nickel monoaluminide (space group Pm-3m), freestanding 0.74 nm (111) film, 9 atomic layers, both faces Al-terminated, with 7.1 O atoms/nm² adsorbed in an ordered layer on the top face by RPBE on rescaled r²SCAN geometries (remark: not checked against measurements) => adsorption energy per O atom relative to ½ O2 (negative = bound, no ZPE) -2.56 eV
low-cristobalite SiO2(101) (single-silanol coverage: 4.9 nm⁻²), band of the C-H stretch of CH bonded to two C and Ru (4 modes per cell) at the reacting site after the step O-H* + Ru(EtCp)(dmpd) → O-Ru(EtCp)* + Hdmpd (dmpd = 2,4-dimethylpentadienyl), 1.6 nm² cell by rev-vdW-DF2 (remark: such values missed their lab check in r2SCAN+rVV10; the product may have lower forms) => intensity-weighted ⟨ν̃_harm⟩ 3115 cm^-1
polar o-phase (Pca21) Hf0.5Zr0.5O2 (100) film with 4 layers of metal ions and vacuum on both sides, polar axis c, Hf and Zr in alternate planes, with 2 × (O replaced by 2 F) on each face per 26 Å² cell by r²SCAN+rVV10 (remark: not checked against measurements) => ECoN in cation layer 1 (numbered from the positive face of the polarization) 6.6, ECoN in cation layer 2 (numbered from the positive face of the polarization) 6.9, ECoN in cation layer 3 (numbered from the positive face of the polarization) 6.8, ECoN in cation layer 4 (numbered from the positive face of the polarization) 6.5
monoclinic HfO2 (space group P21/c), W on Hf's site next to a vacancy of O, in its lowest form at each charge by DD-r²SCAN (remark: the supercell may bias an open shell's anisotropy; not checked against measurements) => slope of defect formation energy vs. (001) biaxial tensile strain, charge state +1, Fermi level at VBM 129 meV/%, strain derivative of the defect formation energy under uniaxial tension along [100], charge state +1, Fermi level at the VBM 63 meV/%
amorphous InGaZnO4 generated with a cooling rate of 3 K/ps, Ga atom (neighbours O at 1.81, 1.84 and 1.92 Å; H at 1.64 Å; nearest metal Zn at 3.05 Å; 1.64 Å from the defect) at an O vacancy holding two H (charge 0; as two H on metals; the missing O was bonded to 1 In, 1 Ga and 2 Zn; nearest metals Ga at 1.9 Å, Zn at 2.2 Å, In at 2.4 Å, Zn at 2.5 Å and Ga at 3.5 Å) by LAK ΔSCF on r²SCAN geometries (remark: not checked against measurements; a learned potential made the glass) => XPS chemical shift ΔE_b of the Ga 2p level relative to its mean in the defect-free film -0.04 eV
hcp Ru(0001) / 4 atomic planes of CsCl-type RuAl(110) / hcp Ru(0001) junction, listed from the bottom up, matched at 15:8:15 surface cells, strained by up to 2.6%, close-packed rows parallel by r2SCAN meta-GGA (remark: an idealized interface) => interlayer spacing between the lower Ru and the RuAl 2.23 Å, smallest ruthenium-aluminum distance between the lower Ru and the RuAl 2.62 Å, shortest Ru-Ru distance (between the lower Ru and the RuAl) 2.55 Å
clean Mo(110), inhibitor layer of CF3COOH (bound by CF3COOH → C2OF3* + O* + ½ H2), 1.54 nm² cell, 0.7 molecules per nm² by r²SCAN+rVV10 (remark: the first product reacted further) => van der Waals surface coverage 0.18, maximum opening diameter 8.6 Å, average adsorbate height above the surface (to the top atom of each molecule) 3.8 Å
interstitial H in a stack of monoclinic HfO2(001) between Ti3AlC(001) electrodes, 1.8 Å from the electrode's outer plane at interface 1, 7.5×10¹³ per cm² by DFT (PBEsol) (remark: one site in one model) => Bader electrons gained by the electrode from the defect -0.48, net atomic charge of H from Bader analysis -0.62 e
gaseous Hf(CF3)Cl3, name: trichloro(trifluoromethyl)hafnium by ωB97M-V without VV10//ωB97X-D3(BJ) => molecular dipole moment 2.14 D
Al3Sc (space group Pm-3m), Au on Al's site, rich limits set by the pure elements or spontaneous vacancies, ignoring other compounds by RPBE on r²SCAN geometries (remark: not checked against measurements) => solution energy of Au under Al-rich conditions, relative to bulk Au -0.71 eV, solution energy of Au under Sc-rich conditions, relative to bulk Au -1.29 eV
amorphous indium gallium oxide with an atomic In:Ga ratio of 2:1, Ga atom (with a share of the trapped electrons; neighbours O at 1.90, 1.91 and 1.99 Å; nearest metal In at 2.60 Å; 4.14 Å from the defect) at interstitial H (charge -1; as a hydroxyl; nearest metals In at 2.4 Å, In at 2.5 Å, In at 2.6 Å, Ga at 2.8 Å and In at 3.1 Å) by HSE06 on r²SCAN geometries (remark: such values missed their lab check; a learned potential made the glass; the structure isn't a minimum in HSE06; it may ionize in a larger cell; metals trap two of the electrons, and in HSE06 such forms are almost never as stable as charge +1) => ⁷¹Ga QCC (C_Q) 22.5 MHz, EFG tensor asymmetry 0.72
Cu + Ru system (two neutral atoms in free space), lowest electronic state found, relative to the separate atoms by scalar-relativistic r²SCAN (remark: not checked against measurements) => interaction energy at a separation of 0.7 Å 567.5 eV, interaction energy at a separation of 0.8 Å 327.4 eV, interaction energy at a separation of 0.9 Å 197.3 eV, interaction energy at a separation of 1 Å 121.4 eV, interaction energy at a separation of 1.1 Å 74.95 eV, interaction energy at a separation of 1.2 Å 46.18 eV
amorphous HfO2 film with TiN(001) top and bottom electrodes and 5.2 × 10¹⁴ cm⁻² of extra oxygen, Ti atom (bonded to 5 N at 2.05 to 2.13 Å; 2.2 Å from the defect's centre; 2.0 Å into the electrode from the electrode's outer plane) at an N vacancy (4.3 Å into the electrode from the electrode's outer plane) in a stack by LAK ΔSCF on r²SCAN geometries (remark: atoms' shifts narrowly missed their lab check; one small model of the interface; the stack has a lower, rebuilt form; includes a wider rearrangement of the stack) => defect-induced shift in the Ti 2p binding energy of the same atom -0.50 eV
(OH + H)/Si(100)-(2×1) with one pair on every dimer and all pairs oriented alike along the row, band of the rock of CH3 bonded to C (mixed with the skeletal bend at N bonded to two C and Hf; skeletal bend at Hf bonded to three N and O; the 3rd highest in wavenumber of 3 such; one mode per cell) at the reacting site after the step O-H* + Hf(NEtMe)4 → O-Hf(NEtMe)3* + HNEtMe, 1.2 nm² cell by r²SCAN+rVV10 (remark: the product may have lower forms) => relative weight of the specified vibration in the band 25 %
Mg and Si co-doped wurtzite Al0.75Sc0.25N (8.33% and 8.33% of cation sites, respectively), stress-free, one quasi-random Al28Sc12Si4Mg4N48 cell by HSE06 hybrid DFT (remark: the same calculation in r2SCAN+rVV10 missed its lab check) => high-frequency dielectric constant perpendicular to the c axis 4.61, electronic dielectric constant along [0001] 4.82
*CH3C(CH2)N → *CH2C(CH2)N + *H on the Ni/Si-terminated NiSi(111) facet by harmonic transition-state theory on rev-vdW-DF2 (remark: this method missed its lab check on barriers) => log10 of the forward rate coefficient in s⁻¹ at 200 °C 2.4, log10 of the forward rate coefficient in s⁻¹ at 300 °C 4.2, log10 of the forward rate coefficient in s⁻¹ at 400 °C 5.4
β-trisilicon tetranitride, nearest-neighbor Ge_Si–C_Si pair, charge +1, C1 symmetry, local vibrational mode: the highest of 2 by RPBE at r²SCAN's lattice => harmonic frequency ω 1270 cm^-1
zinc-blende AlN co-doped with 8.33% Ca on the cation sublattice and 8.33% O on the anion sublattice, stress-free, one quasi-random Al44Ca4N44O4 cell by DFT-LDA (remark: not checked against measurements) => lattice constant a 4.398 Å
a shorted capacitor of wurtzite GaN (0001) between Mo(110) electrodes, 8 cation planes thick, bcc Mo strained to fit the film, abrupt single-domain model, at the interface that the polarization points toward by r²SCAN+rVV10 (remark: not checked against measurements; the film reconstructed here) => surface density of contacts between the film's Ga and the electrode's Mo 27.4 per nm², minimum distance between Ga in the film and Mo in the electrode 2.67 Å, interatomic distance averaged over Ga(film)···Mo(electrode) contacts 2.96 Å
cerium-doped o-HfO2 (Pbcn), dopant content 6.25% of cation sites, clamped to the polar phase's (111) plane at +3% biaxial strain, in its own lowest orientation, one quasi-random Hf30Ce2O64 cell by r²SCAN+rVV10 => volume/cation 36.70 Å^3, mean biaxial stress (tension positive) 3.1 GPa
TiN(111) with a mixed O/OH termination (O:OH = 2:1) filling all sites of the next N layer, Cl atom (bonded to Mo, and to Ti of the surface; Cl-Mo 2.61 Å, Cl-surface Ti 2.39 Å) of intact adsorbed MoOCl4, coverage 1.08 per nm² by PBEsol ΔSCF on r²SCAN+rVV10 geometries (remark: its lab check passed, but had no case like this; an idealized termination; a bond of the surface opens) => Fermi-referenced Cl 2p3/2 XPS binding energy calibrated to a single measured peak 198.58 eV
gaseous AlH2(CF3), name: dihydrido(trifluoromethyl)aluminium by B2GP-PLYP-D3(BJ)//ωB97X-D3(BJ) => vertical ionization energy 11.44 eV
gaseous SiCl3(NCO), name: trichloro(isocyanato)silane by CCSD(T)//ωB97X-D3(BJ) (remark: not checked against measurements) => vertical ionization energy 11.72 eV, AIE 11.26 eV, EA_adiab 0.61 eV, first VDE of the corresponding monoanion 2.87 eV
oxygen vacancy in amorphous indium–gallium–zinc oxide (In:Ga:Zn atomic ratio 10:1:1), 177-atom sample no. 7 by HSE06 (relaxed in HSE06) + transition-state theory with r²SCAN prefactors (remark: a learned potential made the glass; not checked against measurements; the highest saddle's energy is only estimated; corrected for the glass's own relaxation) => activation energy for defect diffusion (charge +2, 100–400 °C) 1.10 eV, log10 of the pre-exponential factor of the diffusion coefficient in cm²/s, q = +2, from 100 to 400 °C -2.4